DFT results

formula  symmetry  functional  bulk modulus [GPa]
AgGaI4  I-4  DFT-r2SCAN  8
tetragonal Cu₃Al  I4/mmm, tetragonal  DFT-r2SCAN  152